Simulation summary

W3ReS2Se6 (Pm), +0.5% biaxial strain in the (001) plane / PBE+D3(BJ) / maximum first-shell bond length around sulfur: 2.422 Å / ε⊥ (normal to the (001) plane): -0.278 %
Ce2S5Sn (No. 55), -0.5% biaxial strain in the (100) plane / DFT (LDA) / maximum first-shell bond length around sulfur: 2.748 Å / ε⊥ (normal to the (100) plane): 0.415 %
MoNbS8W2 (No. 25), -1% biaxial strain in the (010) plane / PBE+D3(BJ) / maximum first-shell bond length around sulfur: 2.443 Å / ε⊥ (normal to the (010) plane): 0.255 %
Cd7S3Se2Te2 (No. 44), -0.5% biaxial strain in the (010) plane / DFT-PBE / maximum first-shell bond length around sulfur: 2.608 Å / ε⊥ (normal to the (010) plane): 0.459 %
AgHgAsS3 (Cc), -4.5% biaxial strain in the (001) plane / DFT-r2SCAN / maximum first-shell bond length around sulfur: 3.027 Å / ε⊥ (normal to the (001) plane): 6.069 %
GeBi2S2Te2 (Imm2), at 6 GPa / DFT-PBE / maximum first-shell bond length around sulfur: 2.994 Å / ΔV/V: -13.13 %
In2SSe (No. 31), at 6 GPa / DFT-PBE / maximum first-shell bond length around sulfur: 2.635 Å / ΔV/V: -17.79 %
CaFeOS (No. 36), at 2 GPa / DFT-PBE / maximum first-shell bond length around sulfur: 2.316 Å / ΔV/V: -2.813 %
O4SZn (No. 62), +1.6% uniaxial strain along [010] / DFT-PBEsol / maximum first-shell bond length around sulfur: 1.515 Å / average transverse strain: -0.310 %
CrMoO3S3 (No. 6), at 1.5 GPa / PBE+D3(BJ) / maximum first-shell bond length around sulfur: 2.146 Å / ΔV/V: -9.982 %
MoReS4 (No. 12), -2% uniaxial strain along [001] / r2SCAN+D3(BJ) / maximum first-shell bond length around sulfur: 2.426 Å / average transverse strain: 0.456 %
NbMo3S8 (Pmm2) / r2SCAN+D3(BJ) / maximum first-shell bond length around sulfur: 2.449 Å
Mo3S2Te6W (No. 44), -0.75% uniaxial strain along [100] / rev-vdW-DF2 / maximum first-shell bond length around sulfur: 2.450 Å / average transverse strain: 0.163 %
SSn (No. 44), -2.4% biaxial strain in the (010) plane / rev-vdW-DF2 / maximum first-shell bond length around sulfur: 2.922 Å / ε⊥ (normal to the (010) plane): 0.517 %
Cd5S3SeTe (No. 44), at 8 GPa / DFT-PBE / maximum first-shell bond length around sulfur: 2.487 Å / ΔV/V: -11.85 %
GeAs2STe3 (Imm2), at 3 GPa / DFT-PBE / maximum first-shell bond length around sulfur: 2.346 Å / ΔV/V: -6.790 %
SSeSn2 (No. 25), -0.5% uniaxial strain along [010] / DFT-PBEsol / maximum first-shell bond length around sulfur: 3.089 Å / average transverse strain: 0.039 %
CoMnS2Te2 (No. 6), +3.6% biaxial strain in the (001) plane / DFT-PBE (remark: doubtful) / maximum first-shell bond length around sulfur: 2.890 Å / ε⊥ (normal to the (001) plane): -1.112 %
V2S5 (Cmmm), at 0.5 GPa / DFT-PBE / maximum first-shell bond length around sulfur: 2.421 Å / ΔV/V: -0.693 %
lautite (CuAsS) (Pnma), +0.5% biaxial strain in the (010) plane / DFT-r2SCAN / maximum first-shell bond length around sulfur: 2.293 Å / ε⊥ (normal to the (010) plane): -0.373 %
In6S3Se2Te (No. 8), -3.6% uniaxial strain along [100] / PBE+D3(BJ) / maximum first-shell bond length around sulfur: 2.570 Å / average transverse strain: 1.071 %
C2S4Zn (No. 14), -1.5% uniaxial strain along [001] / r2SCAN+D3(BJ) / maximum first-shell bond length around sulfur: 1.686 Å / average transverse strain: 0.360 %
Cs2MnS2 (No. 72), +1% uniaxial strain along [001] / DFT-PBE / maximum first-shell bond length around sulfur: 2.458 Å / average transverse strain: -0.306 %
O3PbS (No. 11), +1% uniaxial strain along [001] / DFT-PBEsol / maximum first-shell bond length around sulfur: 1.544 Å / average transverse strain: -0.219 %
MoS2Se2W (No. 6), +1% biaxial strain in the (001) plane / PBE+D3(BJ) / maximum first-shell bond length around sulfur: 2.415 Å / ε⊥ (normal to the (001) plane): -0.358 %
S3SeSn4 (No. 44), -2% uniaxial strain along [100] / rev-vdW-DF2 / maximum first-shell bond length around sulfur: 2.930 Å / average transverse strain: 0.602 %
Pt3S2Se4 (No. 12), -2.4% uniaxial strain along [010] / rev-vdW-DF2 / maximum first-shell bond length around sulfur: 2.411 Å / average transverse strain: 1.263 %
In2GaS3 (Immm), -0.75% biaxial strain in the (001) plane / DFT-PBE / maximum first-shell bond length around sulfur: 2.840 Å / ε⊥ (normal to the (001) plane): 0.647 %
Hf2ZrS6 (C2/m), -1.5% biaxial strain in the (001) plane / PBE+D3(BJ) / maximum first-shell bond length around sulfur: 2.561 Å / ε⊥ (normal to the (001) plane): 0.742 %
PtS4Zr (No. 10), +2% uniaxial strain along [010] / PBE+D3(BJ) / maximum first-shell bond length around sulfur: 2.565 Å / average transverse strain: -0.640 %
SnPb3S4 (Cmmm), at 6 GPa / DFT-PBEsol / maximum first-shell bond length around sulfur: 2.890 Å / ΔV/V: -8.099 %
HfPtS4 (No. 10), +1.6% biaxial strain in the (001) plane / PBE+D3(BJ) / maximum first-shell bond length around sulfur: 2.550 Å / ε⊥ (normal to the (001) plane): -0.720 %